First-principles data

At the PBEsol on r2SCAN geometries level, the recoil ejection of F from the surface of HfO$_2$(-111) (monoclinic), bare then modified, O ⟶ 2 F at 0.8 nm⁻² (outermost F atom with 3 F-Hf bonds to the surface, recoil along the outward surface normal, 1.31 nm² cell, 0 K) (remark: not checked against measurements) shows an unrelaxed removal energy of neutral F (all atoms fixed) of 7.23 eV.

According to RPBE on r2SCAN geometries, the recoil ejection of TiO from the surface of (100) surface of TiN, initially bare, where 1.4 N per nm² are each replaced by 2 O (TiO kicked as a unit along the outward surface normal, shared ligands included, bound by 4 Ti-N and 4 O-Ti bonds, Ti 2.24 Å below the topmost atom, 0.71 nm² supercell, T = 0 K) (remark: not checked against measurements) has a frozen-geometry removal energy E$_{rem}$ of neutral TiO of 11.44 eV.

According to PBEsol on r2SCAN geometries, the recoil ejection of F from the surface of rearranged form of amorphous Al2O3 with F (kick along the outward normal to the F atom, which has 1 F-Al bond to the surface and is outermost, 1.11 nm² cell at 0 K) (remark: not checked against measurements; a learned potential made the glass) has an unrelaxed removal energy of neutral F (all atoms fixed) of 7.25 eV.

According to RPBE on r2SCAN geometries, the recoil ejection of F from the surface of (100) surface of aluminum, initially bare, with 3.1 fluorine atoms added per square nanometer (primary knock-on atom F in the topmost position, 1 F–Al bond to the slab, directed along the normal toward vacuum, 1.27 nm² cell, 0 K) (remark: the same calculation in r2SCAN missed its lab check on differences between elements' cohesive energies) has an unrelaxed removal energy of neutral F (all atoms fixed) of 6.73 eV.